Simulation summary

Q: What does CCSD(T)//ωB97X-D3(BJ) give for gaseous CoOF (name: fluorooxocobalt) (remark: not checked against measurements)?
A: The vertical ionization energy is 11.89 eV, the vertical electron affinity is 2.61 eV, the adiabatic electron affinity is 2.62 eV and the anion vertical detachment energy is 2.72 eV.

Task: estimate the r2SCAN+rVV10 result for tetragonal (P42/nmc) ZrO2 with Ge on 12.5% of the cation sites, with the dopants filling adjacent cation planes in turn, normal to the polar phase's c axis (stress-free, Zr28Ge4O64 cell).
Answer: density 6.051 g/cm³ and effective polar phonon frequency 248 cm-1

Task: estimate the DFT-r2SCAN result for chlorine substituted for titanium at the (113) twin boundary in C54-structured TiSi2 (in place of one titanium atom 0.5 Å off the boundary plane, one impurity atom per 0.72 nm², indexed with a < b < c) (remark: not checked against measurements; the solute relaxes over 1 Å off that site).
Answer: segregation energy from a substitutional site in bulk TiSi2 (negative if bound) -2.13 eV

Task: estimate the DFT-r2SCAN result for a Ga atom (bonded to 4 O; 3.78 Å from the defect) at an O vacancy (charge +2; the missing O was bonded to 1 In, 1 Ga and 2 Zn; nearest metals Ga at 2.4 Å, In at 2.5 Å, Zn at 2.5 Å, Zn at 2.8 Å and Ga at 3.2 Å) in reduced-density amorphous InGaZnO4 (ρ = 5.53 g cm⁻³) (remark: not checked against measurements; a learned potential made the glass; without the cell's charged background, about 0.2 eV higher per unit of positive charge; with the core hole its sign may differ).
Answer: initial-state Ga 1s binding-energy shift (relative to its element's mean in the defect-free film) 0.61 eV and initial-state Ga 1s binding-energy shift (relative to the same atom without the defect) 0.06 eV

Q: What does DFT-r2SCAN give for a freestanding [10-10]-oriented nanowire, 0.45 nm in diameter, of NbSi2 (space group P6_222, #180) (wire stoichiometry Nb3Si6, 9 atoms in the 1D unit cell, temperature 300 K, axial current flow) (remark: not checked against measurements; partly reconstructed from the ideal cut)?
A: The ballistic conductance (Fermi level shifted by -0.2 eV) is 2.45 G₀, the ballistic conductance (Fermi level shifted by -0.1 eV) is 2.09 G₀, the ballistic conductance (Fermi level shifted by +0.1 eV) is 1.22 G₀ and the ballistic conductance (Fermi level shifted by +0.2 eV) is 1.70 G₀.

Task: estimate the HISS result for a single N-for-O substitution in an amorphous oxide with cation composition In:Ga:Zn = 5:1:3 (O site with Ga–O = 1.79 Å, Zn–O = 1.88 Å and In–O = 2.10 Å before defect formation) (remark: a learned potential made the glass; not checked against measurements, and a related check on crystals missed; one site in one model).
Answer: transition level below conduction band (+1/-1) 0.24 eV and transition level above valence band (+1/-1) 2.72 eV

Q: What does DFT-r2SCAN give for an O atom (bonded to 1 In, 1 Ga and 2 Zn; 2.84 Å from the defect) at an O vacancy (charge +2; the missing O was bonded to 1 In and 2 Ga; nearest metals In at 2.2 Å, Ga at 2.2 Å, Ga at 2.3 Å, In at 3.4 Å and Zn at 3.4 Å) in amorphous indium gallium zinc oxide with an atomic ratio of In:Ga:Zn = 2:3:1 (remark: such values missed their lab check; a learned potential made the glass)?
A: The quadrupole coupling C_Q of ¹⁷O is -1.81 MHz and the field-gradient asymmetry η is 0.68.

Q: What does RPBE on rescaled rev-vdW-DF2 geometries give for germanium replacing one molybdenum atom 0.1 Å below the tetragonal MoSi2(110) surface terminated by molybdenum and silicon (remark: the same calculation in rev-vdW-DF2 missed its lab check on pure metals)?
A: The substitution energy (Ge taken from solid Ge, Mo returned to solid Mo) is 1.64 eV and the segregation energy (from the like site 4.6 Å deep, negative if this site is favored) is -3.27 eV.

Task: estimate the r2SCAN molecular dynamics result for one impact of a neutral 5 eV F atom on pristine Si(100) in the p(2×2) asymmetric-dimer structure (θ = 0° from the surface normal, impact parameter b = 1.79 Å (Si, top layer) and 0.84 Å (Si, depth 1.4 Å), T_slab = 0 K, depth = 0 at the topmost host atom, negative above) (remark: the total energy wasn't well conserved; one trajectory, not a mean).
Answer: kinetic energy of the slab (at 39.1 fs) 1.80 eV, kinetic energy of the slab (at 48.7 fs) 2.73 eV, kinetic energy of the slab (at 71.9 fs) 2.68 eV, kinetic energy of the slab (at 105.4 fs) 1.41 eV, kinetic energy of the slab (at 171.1 fs) 2.36 eV and kinetic energy of the slab (at 243.1 fs) 2.38 eV

Task: estimate the RPBE on rescaled r2SCAN geometries result for a self-supporting film (orientation (100), thickness 0.63 nm) of Mo (space group Im-3m, #229) (4 atomic layers thick, top surface covered by an ordered chlorine overlayer at 10.1 atoms nm⁻²).
Answer: density of states at the Fermi level (per atom of the conductor) 0.582 states/(eV atom)

Task: estimate the r2SCAN+rVV10 result for palladium adatom on free-standing single-layer 1T-SnS2.
Answer: most stable charge with Fermi level in mid gap 0.00 e

Q: What does ωB97M-V//ωB97X-D3(BJ) give for the gas-phase dissociation AlMe2(nPr)⁺ → AlMe(nPr) + CH3⁺ (remark: not checked against measurements)?
A: The dissociation energy at 0 K is 5.14 eV.

Task: estimate the transition-state theory on rev-vdW-DF2//r2SCAN+rVV10 result for the reaction N-H* + Ru(tmm)(CO)3 → N-Ru(CO)3(tmm·H)* (Ru(tmm)(CO)3 = tricarbonyl(trimethylenemethane)ruthenium) at a full inhibitor layer of methanesulfonic acid (bound by MeSO3H + NH2* → CH3SO3* + NH3; 3.4 per nm²), less one molecule per cell, on amorphous Si3N4 with surface densities of 4.3 NH2 and 4.3 NH per nm² (1.16 nm² supercell, gas pressure 10 Pa) (remark: not checked against measurements; its edge-sharing tetrahedra may be unusually reactive; one patch of a glass that a learned potential made; the slab has a lower form; with estimated vibrations).
Answer: log10 of the rate constant of the reaction from the adsorbed state in s⁻¹ (250 °C) -5.8

Q: What does LAK on r2SCAN geometries give for an O atom (bonded to 3 Ga; 3.80 Å from the defect) at interstitial H (charge -1; as H on metal; nearest metals Ga at 1.5 Å, Ga at 2.0 Å, Ga at 3.2 Å, Zn at 3.3 Å and Ga at 3.6 Å) in amorphous Ga-Zn-O with Ga:Zn = 5:1 (remark: such values missed their lab check; a learned potential made the glass; usually not the lowest form at this charge; includes a lasting rearrangement of the glass)?
A: The quadrupole coupling C_Q of ¹⁷O is 4.15 MHz.

Task: estimate the rev-vdW-DF2 result for the reaction H2O* + O* → 2 OH* on Ru(0001) precovered with 9.8 CO per nm² (supercell area of 1.02 nm²) (remark: not checked against measurements).
Answer: reaction energy (each species adsorbed separately) 0.13 eV

Q: What does HSE06 ΔSCF on r2SCAN+rVV10 geometries give for a surface O atom (bonded to H and 2 Al, and to N of the adsorbate; donating 2 H bonds to O; level with the adsorbate-free surface's top heavy atom) beside intact adsorbed NH on hydroxylated α-Al2O3(0001), with 15.3 bridging OH per nm² (coverage 0.73 per nm²) (remark: at best metastable, as a reacted form is lower)?
A: The core-level O 1s binding energy (from the vacuum level of the adsorbate-free surface, calibrated to one measured line) is 537.42 eV and the core-level O 1s binding-energy shift (relative to the substrate's own line) is 3.27 eV.

Task: estimate the DFT-r2SCAN result for interstitial O at the RuAl(110)/Ti-terminated TiN(111) interface (solute coverage 1 atom per 1.64 nm², 13:21 coincidence cell, 11.3° rotation, TiN strained 1.7% and -1.2%) (remark: this method missed its lab check; an idealized interface, with no sites tried inside the TiN; the conductor would break within itself first).
Answer: Rice-Wang change in the work of separation per solute atom (negative if embrittling) (solute on the TiN fracture surface) -2.32 eV and change in the work of separation per area (solute on the TiN fracture surface) -0.23 J/m²

Q: What does DFT-r2SCAN give for chlorine at the oxygen position in cubic O3Y2 (charge +1, atom: Y with 5 O at 2.16 to 2.29 Å and 1 Cl at 2.76 Å, 2.8 Å from the defect)?
A: The Bader charge of Y (ground state) is 2.19 e and the change in the Bader charge of Y (from the perfect crystal) is -0.01 e.

Q: What does r2SCAN+rVV10 give for the reaction Ru(PhEt)(Et-chd) → C16H21Ru* + H* (by C-H scission; Ru(PhEt)(Et-chd) = (1-ethyl-1,4-cyclohexadiene)(ethylbenzene)ruthenium) on a-WO3 surface (4.1 OH nm⁻²) representing the native oxide of tungsten (surface cell area 1.46 nm²) (remark: this method missed its lab check on barriers; a lower path may exist; an electron probably moves on adsorption; crowded by its periodic images; may be too low, as electrons probably enter the slab's coarsely sampled conduction band; one patch of a glass that a learned potential made; the adsorbed molecule is an ion; the path was followed in a higher electronic state)?
A: The activation barrier (from the adsorbed state) is 1.42 eV.

Q: What does DFT-PBEsol give for wz-AlN with a cation-site Lu concentration of 41.7% (zero external stress, random alloy modelled by one Al28Lu20N48 SQS, no domain walls) (remark: not checked against measurements)?
A: The elastic constant C11 is 251 GPa, the elastic constant C12 is 132 GPa, the elastic constant C13 is 127 GPa, the elastic constant C33 is 180 GPa and the elastic constant C44 is 80 GPa.

Task: estimate the rev-vdW-DF2 result for CFC(O)O/Cu(111).
Answer: shortest bond from adsorbate O to surface Cu 1.99 Å, shortest bond from adsorbate C to surface Cu 1.99 Å, longest O-C bond length within the adsorbate 1.36 Å, C-C bond length within the adsorbate 1.51 Å and C-F bond length within the adsorbate 1.37 Å

Task: estimate the RPBE result for CoSi2 (space group Fm-3m) (fluorite-type structure, under a constant hydrostatic pressure of 8 GPa, in tension along [111], other stresses relaxed, stress and strain counted from the hydrostatic state) (remark: not checked against measurements; in r2SCAN an instability sets in before the peak).
Answer: ideal tensile strength (first peak of the true stress) 35.8 GPa and engineering tensile strain at the peak stress 30 %

Task: estimate the HSE06 on r2SCAN geometries result for an O atom (bonded to 1 Ga and 3 Zn; 3.44 Å from the defect) at interstitial H (charge -1; as a hydroxyl; nearest metals Ga at 2.4 Å, In at 2.7 Å, In at 2.9 Å, Zn at 2.9 Å and In at 3.1 Å) in amorphous indium gallium zinc oxide with an atomic ratio of In:Ga:Zn = 2:1:1 (remark: such values missed their lab check; a learned potential made the glass; the structure isn't a minimum in HSE06; it may ionize in a larger cell; metals trap two of the electrons, and in HSE06 such forms are almost never as stable as charge +1; includes a lasting rearrangement of the glass).
Answer: quadrupole coupling C_Q of ¹⁷O 4.93 MHz

Task: estimate the HSE06 on r2SCAN geometries result for a Ga atom (neighbours O at 1.83, 1.84 and 1.97 Å; nearest metal Zn at 2.70 Å; 1.96 Å from the defect) with the most spin in its sphere at an O vacancy (charge +1; the missing O was bonded to 3 Ga; nearest metals Ga at 1.5 Å, Ga at 2.0 Å, Ga at 2.9 Å, Zn at 3.4 Å and Ga at 3.5 Å) in amorphous Ga-Zn-O with Ga:Zn = 2:1 (remark: a learned potential made the glass; this form is never the stable one in HSE06).
Answer: net s spin on the atom (in its PAW sphere) 0.061 electrons, net p spin on the atom (in its PAW sphere) 0.095 electrons and net d spin on the atom (in its PAW sphere) 0.013 electrons

Q: What does r2SCAN+rVV10 give for an m-HfO2 (-101) slab in vacuum (P21/c, 8 cation layers) (-1.5% in-plane biaxial strain, unpassivated) (remark: not checked against measurements)?
A: The surface energy (mean of both faces, relative to the equally strained crystal) is 1.85 J/m2, the energy relative to the bulk monoclinic (P21/c) phase without strain is 505.8 meV per cation, the energy of the equally strained crystal that it was cut from relative to the bulk monoclinic (P21/c) phase without strain is 18.8 meV per cation and the magnitude of the difference between its faces' vacuum levels is 0.00 eV.

Task: estimate the ωB97M-V//ωB97X-D3(BJ) result for the SbCl2⁺ + H dissociation channel of the isolated, rearranged SbHCl2⁺ ion (remark: not checked against measurements).
Answer: dissociation energy at 0 K 1.83 eV

Task: estimate the DFT-HSE06 result for an O vacancy near the interface of a SiO2 layer on top of Si3N4 (a-SiO2 side, 2.6 Å from interface 2, site with 2 Si nearest neighbors) (remark: one site in one model; not converged with the cell's size; this method missed its lab check).
Answer: effective correlation energy U (charge +1) -1.17 eV

Task: estimate the transition-state theory on PBEsol with r2SCAN+rVV10's prefactor result for a single Mo adatom on Ir(111) under 1.5% of biaxial compression (remark: not checked against measurements).
Answer: rate per path of hopping in the easiest direction (25 °C) 3200 s⁻¹, rate per path of hopping in the easiest direction (100 °C) 210000 s⁻¹, rate per path of hopping in the easiest direction (250 °C) 2.5e+07 s⁻¹ and rate per path of hopping in the easiest direction (400 °C) 3.5e+08 s⁻¹

Task: estimate the optB88-vdW//rev-vdW-DF2 result for the reaction Ta(CH3)2Cl* → Ta(CH3)2* + Cl* on Si-terminated TaSi2(10-12) (remark: this method puts whole depositions too far uphill; the surface itself rearranges).
Answer: reaction energy (each species adsorbed separately) 0.27 eV

Q: What does binary-encounter-Bethe (BEB) theory on Hartree-Fock orbitals with an ωB97M-V threshold give for gaseous OsMe2 (name: dimethylosmium) (remark: not checked against measurements; Hartree-Fock's electronic state may differ from DFT's)?
A: The total electron-impact ionization cross section at 8 eV is 0.0631 Å², the total electron-impact ionization cross section at 10 eV is 0.483 Å², the total electron-impact ionization cross section at 12 eV is 1.19 Å², the total electron-impact ionization cross section at 15 eV is 2.66 Å², the total electron-impact ionization cross section at 20 eV is 5.56 Å² and the total electron-impact ionization cross section at 30 eV is 9.28 Å².

Task: estimate the r2SCAN+rVV10 result for monoclinic (P21/c) Hf0.75Zr0.25O2 with uncompensated vacancies on 1.56% of the O sites (stress-free, one quasi-random Hf24Zr8O63 cell).
Answer: monoclinic angle 99.2 degrees and volume per cation site 34.37 Å³

Task: estimate the PBE0-D3(BJ)//ωB97X-D3(BJ) result for the electron-induced breakup of a free Hf(CF3)Cl3 molecule into structurally rearranged Hf(CF3)Cl2⁺, a neutral chlorine atom and 2 outgoing electrons (remark: not checked against measurements).
Answer: thermochemical threshold energy at 0 K 11.12 eV